DFT results

With r2SCAN, we obtain for Ba2Pd6GeAs [No. 166] an enthalpy of formation of -0.71 eV atom⁻¹.